DFT results

r2SCAN+rVV10 gives polar orthorhombic (Pca21) Hf0.5Zr0.5O2 with Ce on 6.25% of the cation sites ((111) film at -3% biaxial strain, one quasi-random Hf15Zr15Ce2O64 cell) an effective coordination number of cerium of 6.7, a mean bond length around Ce of 2.245 Å, an effective coordination number of hafnium of 6.7, a mean bond length around Hf of 2.112 Å, an effective coordination number of zirconium of 6.8 and a mean bond length around Zr of 2.125 Å.
r2SCAN+rVV10 predicts that cerium-doped ZrO$_{2}$ in the polar Pca2_1 phase, Ce on 6.25% of cation sites ((001) epitaxial film, +3% biaxial strain, alloy modeled by one Zr$_{30}$Ce$_{2}$O$_{64}$ SQS) has an effective coordination number of cerium of 6.6, a mean bond length around Ce of 2.289 Å, an effective coordination number of zirconium of 6.4, a mean bond length around Zr of 2.157 Å, an effective coordination number of oxygen of 3.2 and a mean bond length around O of 2.164 Å.
r2SCAN+rVV10 predicts that cerium-doped HfO$_{2}$ in the polar Pca2_1 phase, Ce on 6.25% of cation sites ((111) epitaxial film, -3% biaxial strain, alloy modeled by one Hf$_{30}$Ce$_{2}$O$_{64}$ SQS) has an effective coordination number of cerium of 6.7, a mean bond length around Ce of 2.242 Å, an effective coordination number of hafnium of 6.8, a mean bond length around Hf of 2.111 Å, an effective coordination number of oxygen of 3.4 and a mean bond length around O of 2.116 Å.